According to PET-OMAD-S (machine-learned potential), the (001) facet of Nb4SnSe8 (F-43m) (film thickness 10.5 Å) has a specific surface energy of 0.33 J m⁻².